Relaxed structures from a DFT study of Cu substituting for Ni at the coincidence interface of NiAl(110) with Ta-terminated WC-type TaN(0001)

They can include metastable forms and reference structures, such as a clean host or a free molecule. Learned potentials proposed many of the starting structures, and made any amorphous part.

A periodic cell (Al78CuN60Ni77Ta80), relaxed in r2SCAN with the first 66 atoms held:
296
Lattice="-8.5906 8.0993 0 -5.7271 -12.149 0 -0.0582 0.4346 23.472" pbc="T T T"
Ni -6.718 -8.091 0.208
Ni -8.602 -3.862 0.227
Ni -9.191 -7.837 0.317
Ni -6.102 -4.305 0.259
Ni -3.56 -4.176 0.258
Ni -12.082 -3.805 0.308
Ni -11.728 -0.152 0.332
Ni -0.564 -0.095 0.284
Ni -8.913 0.208 0.302
Ni -9.167 4.173 0.252
Ni -5.968 4.305 0.345
Al -4.942 -9.923 0.364
Al -4.818 -6.424 0.356
Al -10.448 -5.653 0.384
Al -2.179 -2.166 0.442
Al -10.343 -2.115 0.378
Al -7.555 -1.764 0.414
Al -1.997 1.885 0.4
Al -10.459 2.085 0.374
Al -7.443 2.376 0.408
Al -7.668 6.096 0.378
Al -4.993 -2.033 0.492
Ni -3.462 -0.178 0.512
Ni -6.156 0.343 0.475
Al -4.598 2.141 0.517
Al -7.687 -6.005 0.758
N -4.347 -6.405 20.047
N -5.057 -9.253 20.054
N -7.192 -7.238 20.104
N -9.377 -5.212 20.108
N -6.496 -4.389 20.088
N -3.619 -3.574 20.053
N -11.529 -3.186 20.069
N -8.662 -2.391 20.101
N -5.774 -1.571 20.094
N -2.891 -0.736 20.09
N -10.801 -0.348 20.075
N -7.946 0.446 20.101
N -5.075 1.257 20.11
N -2.199 2.089 20.079
N -10.095 2.502 20.054
N -7.24 3.281 20.074
N -4.354 4.089 20.077
N -9.35 5.323 20.077
N -6.504 6.116 20.08
N -8.64 8.171 20.066
Ta -6.258 -10.439 21.516
Ta -8.389 -8.433 21.543
Ta -5.473 -7.631 21.539
Ta -10.57 -6.49 21.504
Ta -4.807 -4.744 21.475
Ta -12.706 -4.4 21.525
Ta -6.971 -2.798 21.55
Ta -4.045 -1.955 21.532
Ta -12.017 -1.556 21.528
Ta -1.183 -1.141 21.531
Ta -9.159 -0.771 21.541
Ta -11.3 1.288 21.519
Ta -8.502 2.066 21.524
Ta -5.632 2.887 21.543
Ta -10.563 4.123 21.522
Ta -7.689 4.861 21.549
Ta -7.681 -5.612 21.599
Ta -9.924 -3.611 21.555
Ta -6.274 0.002 21.598
Ta -3.388 0.92 21.597
Ni -3.382 -6.099 2.348
Ni -11.929 -1.969 2.34
Ni -6.304 -10.107 2.406
Al -4.819 -8.113 2.394
Ni -11.886 -5.937 2.377
Al -13.409 -3.987 2.357
Al -4.811 -4.047 2.414
Al -1.972 -4.037 2.374
Al -10.447 -3.921 2.403
Ni -8.966 -1.925 2.431
Al -1.958 -0.007 2.428
Al -10.436 0.057 2.373
Ni -9.021 2.127 2.374
Al -7.606 4.183 2.376
Ni -9.125 6.117 2.381
Al -7.701 -8.066 2.474
Ni -6.168 -6.068 2.54
Al -7.588 -3.963 2.47
Ni -3.462 -2.004 2.512
Ni -6.228 -1.925 2.543
Al -7.608 0.135 2.45
Al -4.808 0.074 2.517
Ni -6.153 2.147 2.49
Ni -3.339 2.056 2.524
Al -4.757 4.156 2.454
Ni -9.134 -5.987 2.581
Ni -3.369 -3.957 4.428
Ni -11.943 -3.95 4.382
Al -13.375 -1.955 4.388
Al -10.487 -1.953 4.412
Al -1.923 -1.965 4.446
Ni -11.911 0.054 4.386
Ni -0.494 0.053 4.414
Al -10.501 2.099 4.395
Ni -9.071 4.133 4.372
Ni -6.2 4.112 4.446
Al -7.634 6.15 4.404
Al -7.65 -10.059 4.482
Ni -9.103 -8.017 4.521
Ni -6.224 -8.029 4.458
Al -10.543 -5.989 4.519
Al -7.652 -6.009 4.524
Al -4.751 -6.021 4.467
Ni -9.064 -3.988 4.482
Ni -6.218 -4.012 4.494
Al -7.646 -1.957 4.523
Al -4.82 -1.953 4.538
Ni -9.057 0.078 4.457
Ni -6.231 0.09 4.537
Ni -3.368 0.053 4.51
Al -7.646 2.115 4.465
Al -4.782 2.098 4.527
Ni -6.191 -10.016 6.426
Al -4.751 -8.009 6.43
Ni -3.334 -5.958 6.441
Al -13.381 -3.966 6.406
Ni -11.935 -1.954 6.415
Al -10.51 0.077 6.437
Al -10.488 4.134 6.424
Al -7.621 4.115 6.439
Ni -9.048 6.147 6.445
Al -7.647 -8.003 6.513
Ni -11.97 -5.98 6.511
Ni -6.203 -6.003 6.523
Al -10.526 -3.986 6.473
Al -7.656 -3.974 6.547
Al -4.811 -3.954 6.473
Ni -9.102 -1.965 6.504
Ni -3.333 -1.948 6.497
Al -7.672 0.067 6.542
Al -1.911 0.087 6.456
Ni -9.089 2.105 6.468
Ni -6.231 2.07 6.537
Ni -3.344 2.117 6.514
Ni -9.097 -5.998 6.565
Ni -6.245 -1.934 6.579
Al -4.781 0.075 6.555
Al -4.802 4.123 6.55
Ni -12.038 -4.001 8.435
Ni -3.386 -3.925 8.386
Al -13.371 -1.923 8.441
Ni -11.916 0.054 8.436
Ni -0.489 0.125 8.41
Ni -9.014 4.099 8.392
Al -7.584 -9.972 8.486
Ni -6.138 -7.95 8.474
Al -4.744 -5.944 8.501
Al -10.541 -2.012 8.501
Al -1.851 -1.907 8.484
Ni -9.173 0.032 8.529
Ni -3.25 0.121 8.53
Al -10.549 2.087 8.473
Al -4.761 2.086 8.543
Al -7.669 6.111 8.532
Ni -9.045 -8.002 8.593
Al -10.575 -6.053 8.565
Al -7.627 -5.935 8.575
Ni -9.146 -4.002 8.56
Ni -6.173 -3.907 8.587
Al -7.702 -1.96 8.588
Al -4.737 -1.88 8.552
Ni -6.234 0.068 8.615
Al -7.704 2.028 8.551
Ni -6.268 4.038 8.585
Al -10.511 4.155 10.194
Al -13.576 -3.991 10.446
Ni -11.998 -2.183 10.443
Ni -6.13 -9.741 10.489
Al -4.584 -7.933 10.464
Al -10.77 -4.192 10.499
Al -1.829 0.266 10.543
Al -7.432 -7.706 10.562
Ni -5.967 -5.787 10.606
Ni -3.452 -5.754 10.614
Al -7.693 -4.021 10.575
Al -4.713 -3.603 10.573
Ni -6.387 -1.778 10.646
Al -10.589 -0.113 10.55
Al -4.655 -0.098 10.584
Al -7.829 0.209 10.588
Ni -6.034 1.891 10.611
Cu -3.24 2.266 10.635
Al -7.697 3.733 10.592
Al -4.804 4.153 10.579
Ni -9.189 -5.959 10.703
Ni -9.169 -2.102 10.663
Ni -2.897 -1.825 10.72
Ni -9.589 2.051 10.747
Ni -8.973 5.893 10.698
Ni -6.453 5.986 10.698
Ta -6.279 -10.528 12.837
Ta -11.984 -1.506 12.827
Ta -10.551 4.108 12.825
Ta -8.487 -8.458 12.914
Ta -5.632 -7.647 12.89
Ta -10.555 -6.406 12.903
Ta -7.681 -5.666 12.883
Ta -4.843 -4.872 12.921
Ta -12.633 -4.39 12.888
Ta -9.773 -3.565 12.893
Ta -6.977 -2.78 12.904
Ta -4.19 -1.998 12.876
Ta -1.244 -1.182 12.885
Ta -9.115 -0.72 12.908
Ta -6.277 0.063 12.899
Ta -3.421 0.838 12.9
Ta -11.253 1.285 12.876
Ta -8.328 2.089 12.884
Ta -5.563 2.906 12.91
Ta -7.667 4.974 12.95
N -5.074 -9.272 14.322
N -3.649 -3.593 14.321
N -11.48 -3.164 14.332
N -2.932 -0.772 14.335
N -10.788 -0.341 14.341
N -2.215 2.065 14.341
N -10.054 2.481 14.318
N -9.357 5.328 14.341
N -8.636 8.147 14.334
N -7.237 -7.248 14.361
N -4.353 -6.44 14.351
N -9.345 -5.206 14.35
N -6.504 -4.414 14.353
N -8.637 -2.36 14.359
N -5.798 -1.569 14.36
N -7.915 0.464 14.37
N -5.069 1.27 14.357
N -7.204 3.314 14.378
N -4.364 4.12 14.374
N -6.479 6.144 14.369
Ta -11.985 -1.561 15.749
Ta -10.554 4.106 15.742
Ta -6.259 -10.478 15.752
Ta -8.412 -8.455 15.779
Ta -5.547 -7.648 15.763
Ta -10.551 -6.416 15.786
Ta -7.694 -5.615 15.78
Ta -4.829 -4.808 15.769
Ta -12.698 -4.388 15.764
Ta -9.835 -3.581 15.773
Ta -6.976 -2.781 15.782
Ta -4.114 -1.973 15.766
Ta -1.251 -1.158 15.763
Ta -9.121 -0.748 15.779
Ta -6.259 0.056 15.785
Ta -3.398 0.861 15.775
Ta -11.269 1.272 15.758
Ta -8.405 2.087 15.774
Ta -5.544 2.893 15.788
Ta -7.691 4.922 15.786
N -5.065 -9.26 17.198
N -7.216 -7.234 17.22
N -4.351 -6.427 17.201
N -9.357 -5.207 17.225
N -6.504 -4.403 17.22
N -3.63 -3.585 17.2
N -11.507 -3.18 17.207
N -8.645 -2.374 17.224
N -5.782 -1.565 17.223
N -2.918 -0.752 17.214
N -10.794 -0.349 17.206
N -7.928 0.459 17.224
N -5.065 1.266 17.229
N -2.203 2.077 17.214
N -10.079 2.49 17.199
N -7.214 3.292 17.224
N -4.351 4.1 17.225
N -9.365 5.322 17.207
N -6.497 6.135 17.218
N -8.643 8.158 17.202
Ta -6.258 -10.467 18.643
Ta -5.544 -7.632 18.648
Ta -4.829 -4.797 18.637
Ta -12.703 -4.398 18.648
Ta -11.988 -1.561 18.644
Ta -11.273 1.276 18.641
Ta -10.554 4.115 18.637
Ta -8.407 -8.448 18.664
Ta -10.556 -6.428 18.66
Ta -7.693 -5.614 18.682
Ta -9.842 -3.592 18.665
Ta -6.98 -2.779 18.669
Ta -4.109 -1.959 18.657
Ta -1.245 -1.151 18.653
Ta -9.126 -0.758 18.664
Ta -6.26 0.051 18.68
Ta -3.396 0.868 18.674
Ta -8.413 2.076 18.656
Ta -5.547 2.88 18.67
Ta -7.694 4.915 18.659

A periodic cell (Al78CuN60Ni77Ta80), relaxed in r2SCAN with the first 66 atoms held:
296
Lattice="-8.5906 8.0993 0 -5.7271 -12.149 0 -0.0582 0.4346 23.472" pbc="T T T"
Ni -6.718 -8.091 0.208
Ni -8.602 -3.862 0.227
Ni -9.191 -7.837 0.317
Ni -6.102 -4.305 0.259
Ni -3.56 -4.176 0.258
Ni -12.082 -3.805 0.308
Ni -11.728 -0.152 0.332
Ni -0.564 -0.095 0.284
Ni -8.913 0.208 0.302
Ni -9.167 4.173 0.252
Ni -5.968 4.305 0.345
Al -4.942 -9.923 0.364
Al -4.818 -6.424 0.356
Al -10.448 -5.653 0.384
Al -2.179 -2.166 0.442
Al -10.343 -2.115 0.378
Al -7.555 -1.764 0.414
Al -1.997 1.885 0.4
Al -10.459 2.085 0.374
Al -7.443 2.376 0.408
Al -7.668 6.096 0.378
Al -4.993 -2.033 0.492
Ni -3.462 -0.178 0.512
Ni -6.156 0.343 0.475
Al -4.598 2.141 0.517
Al -7.687 -6.005 0.758
N -4.347 -6.405 20.047
N -5.057 -9.253 20.054
N -7.192 -7.238 20.104
N -9.377 -5.212 20.108
N -6.496 -4.389 20.088
N -3.619 -3.574 20.053
N -11.529 -3.186 20.069
N -8.662 -2.391 20.101
N -5.774 -1.571 20.094
N -2.891 -0.736 20.09
N -10.801 -0.348 20.075
N -7.946 0.446 20.101
N -5.075 1.257 20.11
N -2.199 2.089 20.079
N -10.095 2.502 20.054
N -7.24 3.281 20.074
N -4.354 4.089 20.077
N -9.35 5.323 20.077
N -6.504 6.116 20.08
N -8.64 8.171 20.066
Ta -6.258 -10.439 21.516
Ta -8.389 -8.433 21.543
Ta -5.473 -7.631 21.539
Ta -10.57 -6.49 21.504
Ta -4.807 -4.744 21.475
Ta -12.706 -4.4 21.525
Ta -6.971 -2.798 21.55
Ta -4.045 -1.955 21.532
Ta -12.017 -1.556 21.528
Ta -1.183 -1.141 21.531
Ta -9.159 -0.771 21.541
Ta -11.3 1.288 21.519
Ta -8.502 2.066 21.524
Ta -5.632 2.887 21.543
Ta -10.563 4.123 21.522
Ta -7.689 4.861 21.549
Ta -7.681 -5.612 21.599
Ta -9.924 -3.611 21.555
Ta -6.274 0.002 21.598
Ta -3.388 0.92 21.597
Ni -3.382 -6.101 2.348
Ni -11.928 -1.972 2.343
Ni -6.303 -10.111 2.407
Al -4.817 -8.116 2.395
Ni -11.885 -5.94 2.377
Al -13.408 -3.99 2.358
Al -4.813 -4.049 2.413
Al -1.973 -4.04 2.37
Al -10.447 -3.922 2.404
Ni -8.967 -1.925 2.432
Al -1.958 -0.01 2.429
Al -10.436 0.055 2.375
Ni -9.02 2.125 2.375
Al -7.605 4.181 2.376
Ni -9.127 6.114 2.379
Al -7.699 -8.07 2.469
Ni -6.167 -6.071 2.537
Al -7.589 -3.964 2.47
Ni -3.463 -2.007 2.511
Ni -6.228 -1.926 2.545
Al -7.608 0.133 2.451
Al -4.808 0.072 2.518
Ni -6.153 2.145 2.494
Ni -3.34 2.053 2.525
Al -4.757 4.153 2.453
Ni -9.134 -5.988 2.579
Ni -11.942 -3.959 4.389
Ni -3.369 -3.966 4.424
Al -13.377 -1.962 4.392
Al -10.486 -1.958 4.415
Al -1.925 -1.97 4.447
Ni -11.912 0.047 4.387
Ni -0.495 0.045 4.416
Al -10.501 2.091 4.395
Ni -9.078 4.125 4.362
Ni -6.197 4.105 4.448
Al -7.635 6.145 4.4
Al -7.649 -10.067 4.484
Ni -9.095 -8.023 4.508
Ni -6.225 -8.035 4.456
Al -10.539 -5.994 4.518
Al -7.651 -6.013 4.521
Al -4.752 -6.027 4.465
Ni -9.064 -3.993 4.484
Ni -6.217 -4.016 4.492
Al -7.646 -1.962 4.526
Al -4.818 -1.959 4.539
Ni -3.37 0.049 4.512
Ni -9.054 0.074 4.462
Ni -6.229 0.083 4.54
Al -7.643 2.108 4.47
Al -4.781 2.091 4.531
Ni -6.2 -10.021 6.436
Al -4.751 -8.017 6.427
Ni -3.335 -5.967 6.439
Al -13.383 -3.969 6.407
Ni -11.934 -1.963 6.418
Al -10.51 0.07 6.439
Al -10.492 4.127 6.424
Al -7.638 4.109 6.414
Ni -9.049 6.14 6.445
Al -7.642 -8.012 6.507
Ni -11.972 -5.984 6.506
Ni -6.204 -6.009 6.52
Al -10.521 -3.992 6.476
Al -7.655 -3.978 6.546
Al -4.812 -3.96 6.469
Ni -9.101 -1.97 6.509
Ni -3.334 -1.954 6.5
Al -7.67 0.061 6.546
Al -1.911 0.081 6.458
Ni -9.089 2.098 6.468
Ni -3.345 2.111 6.52
Al -4.788 4.118 6.529
Ni -9.091 -6.009 6.571
Ni -6.242 -1.937 6.581
Al -4.779 0.07 6.561
Ni -6.219 2.063 6.555
Ni -12.033 -4.008 8.435
Ni -3.393 -3.932 8.385
Al -13.369 -1.933 8.44
Ni -11.92 0.048 8.434
Ni -0.491 0.128 8.41
Ni -9.009 4.093 8.396
Al -7.601 -9.977 8.518
Ni -6.136 -7.959 8.468
Al -4.746 -5.952 8.499
Al -10.546 -2.023 8.509
Al -1.849 -1.919 8.484
Ni -9.183 0.017 8.536
Ni -3.238 0.099 8.535
Al -10.556 2.079 8.473
Al -7.687 6.134 8.529
Ni -9.033 -7.998 8.574
Al -10.555 -6.039 8.563
Al -7.619 -5.941 8.579
Ni -9.136 -4 8.567
Ni -6.172 -3.914 8.581
Al -7.696 -1.96 8.592
Al -4.739 -1.883 8.56
Ni -6.233 0.072 8.617
Al -7.726 2.001 8.558
Al -4.709 2.061 8.588
Cu -6.279 4.039 8.591
Al -10.524 4.14 10.192
Al -13.583 -4.021 10.447
Ni -6.126 -9.773 10.479
Al -4.594 -7.953 10.461
Al -7.447 -7.758 10.549
Al -10.777 -4.209 10.509
Ni -12.013 -2.204 10.454
Al -1.84 0.269 10.545
Ni -5.985 -5.814 10.599
Ni -3.469 -5.77 10.618
Al -7.68 -4.016 10.577
Al -4.725 -3.615 10.57
Ni -6.376 -1.769 10.648
Al -10.599 -0.13 10.554
Al -4.644 -0.078 10.581
Al -7.828 0.206 10.593
Ni -6.026 1.892 10.623
Al -7.724 3.707 10.622
Al -4.724 4.121 10.598
Ni -9.166 -5.958 10.696
Ni -9.169 -2.108 10.665
Ni -2.902 -1.833 10.711
Ni -9.603 2.034 10.749
Ni -3.193 2.246 10.658
Ni -8.975 5.868 10.698
Ni -6.443 5.951 10.699
Ta -6.283 -10.524 12.831
Ta -11.987 -1.505 12.831
Ta -10.549 4.107 12.823
Ta -8.497 -8.457 12.91
Ta -5.631 -7.643 12.89
Ta -10.555 -6.404 12.9
Ta -7.682 -5.668 12.883
Ta -4.845 -4.872 12.921
Ta -12.634 -4.387 12.89
Ta -9.772 -3.562 12.894
Ta -6.976 -2.779 12.905
Ta -4.188 -1.994 12.871
Ta -1.243 -1.182 12.881
Ta -9.115 -0.721 12.909
Ta -6.277 0.061 12.902
Ta -3.425 0.853 12.891
Ta -11.253 1.284 12.876
Ta -8.329 2.085 12.89
Ta -5.569 2.911 12.909
Ta -7.666 4.975 12.953
N -5.077 -9.271 14.321
N -3.649 -3.593 14.318
N -11.481 -3.163 14.333
N -2.932 -0.769 14.33
N -10.788 -0.341 14.343
N -2.22 2.068 14.336
N -10.055 2.48 14.319
N -9.357 5.33 14.339
N -8.639 8.15 14.33
N -7.238 -7.247 14.363
N -4.354 -6.44 14.351
N -9.345 -5.205 14.35
N -6.504 -4.413 14.353
N -8.637 -2.359 14.361
N -5.797 -1.568 14.36
N -7.914 0.464 14.373
N -5.069 1.273 14.355
N -7.207 3.315 14.382
N -4.364 4.121 14.376
N -6.478 6.146 14.37
Ta -6.261 -10.477 15.75
Ta -11.986 -1.56 15.75
Ta -10.555 4.107 15.741
Ta -8.412 -8.453 15.779
Ta -5.548 -7.647 15.763
Ta -10.552 -6.415 15.785
Ta -7.694 -5.614 15.78
Ta -4.829 -4.807 15.768
Ta -12.699 -4.386 15.764
Ta -9.835 -3.58 15.773
Ta -6.975 -2.781 15.783
Ta -4.114 -1.971 15.764
Ta -1.252 -1.157 15.761
Ta -9.121 -0.748 15.78
Ta -6.259 0.057 15.785
Ta -3.399 0.861 15.773
Ta -11.27 1.273 15.758
Ta -8.406 2.088 15.776
Ta -5.545 2.894 15.788
Ta -7.691 4.923 15.788
N -5.066 -9.26 17.198
N -7.216 -7.233 17.221
N -4.351 -6.427 17.201
N -9.357 -5.207 17.225
N -6.504 -4.402 17.22
N -3.631 -3.584 17.199
N -11.507 -3.18 17.208
N -8.645 -2.374 17.224
N -5.781 -1.565 17.223
N -2.918 -0.751 17.213
N -10.794 -0.348 17.207
N -7.928 0.459 17.225
N -5.065 1.266 17.229
N -2.203 2.077 17.213
N -10.079 2.491 17.199
N -7.215 3.293 17.225
N -4.352 4.101 17.225
N -9.366 5.323 17.206
N -6.497 6.136 17.218
N -8.645 8.159 17.201
Ta -6.259 -10.467 18.643
Ta -5.544 -7.631 18.648
Ta -4.829 -4.797 18.637
Ta -12.704 -4.398 18.648
Ta -11.988 -1.56 18.644
Ta -11.273 1.276 18.641
Ta -10.554 4.115 18.637
Ta -8.407 -8.448 18.663
Ta -10.556 -6.427 18.66
Ta -7.693 -5.614 18.682
Ta -9.842 -3.591 18.665
Ta -6.98 -2.778 18.669
Ta -4.109 -1.958 18.656
Ta -1.246 -1.15 18.652
Ta -9.127 -0.758 18.664
Ta -6.26 0.051 18.68
Ta -3.396 0.868 18.673
Ta -8.413 2.076 18.657
Ta -5.547 2.88 18.67
Ta -7.695 4.916 18.659

A periodic cell (Al78CuN60Ni77Ta80), relaxed in r2SCAN with the first 66 atoms held:
296
Lattice="-8.5906 8.0993 0 -5.7271 -12.149 0 -0.0582 0.4346 23.472" pbc="T T T"
Ni -6.718 -8.091 0.208
Ni -8.602 -3.862 0.227
Ni -9.191 -7.837 0.317
Ni -6.102 -4.305 0.259
Ni -3.56 -4.176 0.258
Ni -12.082 -3.805 0.308
Ni -11.728 -0.152 0.332
Ni -0.564 -0.095 0.284
Ni -8.913 0.208 0.302
Ni -9.167 4.173 0.252
Ni -5.968 4.305 0.345
Al -4.942 -9.923 0.364
Al -4.818 -6.424 0.356
Al -10.448 -5.653 0.384
Al -2.179 -2.166 0.442
Al -10.343 -2.115 0.378
Al -7.555 -1.764 0.414
Al -1.997 1.885 0.4
Al -10.459 2.085 0.374
Al -7.443 2.376 0.408
Al -7.668 6.096 0.378
Al -4.993 -2.033 0.492
Ni -3.462 -0.178 0.512
Ni -6.156 0.343 0.475
Al -4.598 2.141 0.517
Al -7.687 -6.005 0.758
N -4.347 -6.405 20.047
N -5.057 -9.253 20.054
N -7.192 -7.238 20.104
N -9.377 -5.212 20.108
N -6.496 -4.389 20.088
N -3.619 -3.574 20.053
N -11.529 -3.186 20.069
N -8.662 -2.391 20.101
N -5.774 -1.571 20.094
N -2.891 -0.736 20.09
N -10.801 -0.348 20.075
N -7.946 0.446 20.101
N -5.075 1.257 20.11
N -2.199 2.089 20.079
N -10.095 2.502 20.054
N -7.24 3.281 20.074
N -4.354 4.089 20.077
N -9.35 5.323 20.077
N -6.504 6.116 20.08
N -8.64 8.171 20.066
Ta -6.258 -10.439 21.516
Ta -8.389 -8.433 21.543
Ta -5.473 -7.631 21.539
Ta -10.57 -6.49 21.504
Ta -4.807 -4.744 21.475
Ta -12.706 -4.4 21.525
Ta -6.971 -2.798 21.55
Ta -4.045 -1.955 21.532
Ta -12.017 -1.556 21.528
Ta -1.183 -1.141 21.531
Ta -9.159 -0.771 21.541
Ta -11.3 1.288 21.519
Ta -8.502 2.066 21.524
Ta -5.632 2.887 21.543
Ta -10.563 4.123 21.522
Ta -7.689 4.861 21.549
Ta -7.681 -5.612 21.599
Ta -9.924 -3.611 21.555
Ta -6.274 0.002 21.598
Ta -3.388 0.92 21.597
Ni -3.379 -6.101 2.35
Ni -11.925 -1.971 2.339
Ni -6.303 -10.11 2.404
Al -4.816 -8.115 2.395
Ni -11.883 -5.938 2.377
Al -4.809 -4.051 2.413
Al -13.406 -3.989 2.356
Al -1.966 -4.039 2.376
Al -10.442 -3.923 2.4
Ni -8.962 -1.926 2.429
Al -1.958 -0.01 2.426
Al -10.434 0.056 2.374
Ni -9.017 2.124 2.376
Al -7.605 4.181 2.378
Ni -9.122 6.116 2.382
Al -7.7 -8.069 2.473
Ni -6.167 -6.071 2.541
Al -7.586 -3.967 2.47
Ni -3.461 -2.008 2.512
Ni -6.227 -1.932 2.543
Al -7.606 0.133 2.451
Al -4.809 0.07 2.516
Ni -6.153 2.144 2.491
Ni -3.34 2.053 2.522
Al -4.756 4.153 2.454
Ni -9.131 -5.99 2.582
Ni -11.933 -3.953 4.376
Ni -3.366 -3.966 4.424
Al -13.373 -1.96 4.384
Al -10.478 -1.957 4.408
Al -1.921 -1.973 4.447
Ni -11.907 0.048 4.39
Ni -0.494 0.047 4.408
Al -10.495 2.093 4.398
Ni -9.064 4.13 4.38
Ni -6.196 4.108 4.449
Al -7.627 6.145 4.403
Al -7.652 -10.066 4.476
Ni -9.101 -8.023 4.52
Ni -6.222 -8.035 4.46
Al -10.536 -5.995 4.521
Al -7.65 -6.016 4.526
Al -4.749 -6.028 4.467
Ni -9.059 -3.992 4.479
Ni -6.215 -4.017 4.493
Al -7.642 -1.962 4.524
Al -4.817 -1.961 4.539
Ni -3.371 0.044 4.506
Ni -9.05 0.074 4.461
Ni -6.227 0.084 4.539
Al -7.64 2.111 4.473
Al -4.784 2.092 4.527
Ni -6.2 -10.031 6.416
Al -4.751 -8.019 6.434
Ni -3.332 -5.968 6.44
Al -13.372 -3.977 6.388
Ni -11.921 -1.964 6.399
Al -10.506 0.07 6.442
Al -1.912 0.074 6.447
Al -10.485 4.125 6.425
Al -7.611 4.103 6.445
Ni -9.039 6.14 6.445
Al -7.638 -8.013 6.514
Ni -11.961 -5.99 6.513
Ni -6.197 -6.011 6.522
Al -10.515 -3.996 6.473
Al -7.653 -3.983 6.548
Al -4.806 -3.963 6.473
Ni -9.094 -1.972 6.505
Ni -3.333 -1.958 6.5
Al -7.665 0.061 6.547
Ni -9.085 2.096 6.473
Ni -3.349 2.106 6.503
Ni -9.09 -6.014 6.578
Ni -6.24 -1.943 6.579
Al -4.777 0.067 6.56
Ni -6.212 2.061 6.558
Al -4.796 4.114 6.556
Ni -12.037 -4.009 8.424
Ni -3.383 -3.933 8.391
Al -13.363 -1.946 8.387
Ni -11.916 0.023 8.445
Ni -0.475 0.087 8.378
Ni -9.007 4.081 8.395
Al -7.609 -9.997 8.474
Ni -6.136 -7.97 8.501
Al -4.737 -5.957 8.498
Al -10.535 -2.025 8.502
Al -1.843 -1.925 8.479
Ni -9.172 0.023 8.534
Ni -3.237 0.102 8.533
Al -10.551 2.073 8.474
Al -7.655 6.084 8.53
Ni -9.021 -8.001 8.588
Al -10.57 -6.063 8.574
Al -7.618 -5.939 8.578
Ni -9.142 -4.009 8.568
Ni -6.168 -3.921 8.585
Al -7.693 -1.966 8.591
Al -4.735 -1.887 8.557
Ni -6.227 0.064 8.616
Al -7.695 2.018 8.556
Al -4.717 2.078 8.586
Ni -6.248 4.017 8.599
Al -10.496 4.148 10.193
Al -13.574 -4.04 10.428
Ni -12.036 -2.178 10.422
Cu -6.117 -9.731 10.456
Al -4.555 -7.895 10.488
Al -10.788 -4.175 10.5
Al -1.835 0.255 10.536
Al -7.475 -7.696 10.575
Ni -5.957 -5.81 10.603
Ni -3.44 -5.736 10.611
Al -7.677 -4.029 10.579
Al -4.715 -3.611 10.571
Ni -6.372 -1.776 10.648
Al -10.579 -0.13 10.554
Al -4.64 -0.082 10.578
Al -7.82 0.205 10.59
Ni -6.021 1.887 10.622
Al -7.68 3.723 10.596
Al -4.738 4.111 10.585
Ni -9.219 -5.933 10.709
Ni -9.157 -2.111 10.666
Ni -2.898 -1.839 10.707
Ni -9.582 2.04 10.742
Ni -3.162 2.253 10.655
Ni -8.96 5.877 10.701
Ni -6.424 5.955 10.701
Ta -11.986 -1.508 12.827
Ta -10.556 4.109 12.824
Ta -6.294 -10.525 12.851
Ta -8.502 -8.459 12.918
Ta -5.637 -7.649 12.899
Ta -10.56 -6.405 12.904
Ta -7.685 -5.668 12.886
Ta -4.848 -4.871 12.921
Ta -12.635 -4.387 12.883
Ta -9.771 -3.567 12.892
Ta -6.977 -2.779 12.905
Ta -4.189 -1.993 12.871
Ta -1.246 -1.181 12.879
Ta -9.114 -0.721 12.909
Ta -6.276 0.064 12.899
Ta -3.425 0.855 12.889
Ta -11.257 1.284 12.872
Ta -8.33 2.089 12.884
Ta -5.571 2.911 12.911
Ta -7.67 4.974 12.951
N -5.075 -9.269 14.324
N -3.651 -3.592 14.319
N -11.482 -3.164 14.331
N -2.934 -0.768 14.33
N -10.789 -0.341 14.34
N -2.223 2.066 14.34
N -10.057 2.481 14.316
N -9.36 5.331 14.339
N -8.641 8.152 14.33
N -7.242 -7.247 14.367
N -4.356 -6.44 14.351
N -9.348 -5.206 14.352
N -6.506 -4.414 14.354
N -8.638 -2.359 14.359
N -5.798 -1.568 14.359
N -7.915 0.465 14.37
N -5.07 1.273 14.357
N -7.209 3.316 14.381
N -4.368 4.121 14.379
N -6.482 6.146 14.37
Ta -11.987 -1.56 15.748
Ta -10.557 4.107 15.741
Ta -6.262 -10.476 15.753
Ta -8.414 -8.453 15.783
Ta -5.549 -7.646 15.766
Ta -10.554 -6.414 15.787
Ta -7.696 -5.614 15.782
Ta -4.83 -4.807 15.768
Ta -12.7 -4.386 15.763
Ta -9.837 -3.58 15.773
Ta -6.977 -2.78 15.782
Ta -4.115 -1.971 15.764
Ta -1.254 -1.156 15.761
Ta -9.122 -0.748 15.779
Ta -6.26 0.058 15.785
Ta -3.401 0.861 15.774
Ta -11.27 1.273 15.757
Ta -8.408 2.088 15.774
Ta -5.547 2.894 15.789
Ta -7.694 4.924 15.787
N -5.067 -9.26 17.2
N -7.218 -7.233 17.222
N -4.352 -6.426 17.201
N -9.359 -5.207 17.226
N -6.505 -4.402 17.221
N -3.632 -3.584 17.199
N -11.508 -3.179 17.207
N -8.646 -2.373 17.224
N -5.783 -1.564 17.223
N -2.92 -0.751 17.213
N -10.795 -0.348 17.206
N -7.929 0.459 17.224
N -5.066 1.266 17.229
N -2.204 2.077 17.214
N -10.08 2.491 17.198
N -7.216 3.293 17.225
N -4.354 4.101 17.227
N -9.367 5.324 17.206
N -6.499 6.136 17.218
N -8.645 8.159 17.201
Ta -6.259 -10.467 18.644
Ta -5.544 -7.631 18.649
Ta -4.829 -4.796 18.637
Ta -12.704 -4.398 18.648
Ta -11.988 -1.56 18.644
Ta -11.273 1.276 18.64
Ta -10.555 4.115 18.637
Ta -8.408 -8.448 18.665
Ta -10.557 -6.427 18.66
Ta -7.693 -5.614 18.683
Ta -9.842 -3.591 18.665
Ta -6.981 -2.778 18.669
Ta -4.109 -1.958 18.656
Ta -1.246 -1.15 18.652
Ta -9.127 -0.758 18.664
Ta -6.261 0.051 18.68
Ta -3.396 0.868 18.674
Ta -8.414 2.076 18.656
Ta -5.548 2.88 18.671
Ta -7.695 4.916 18.659
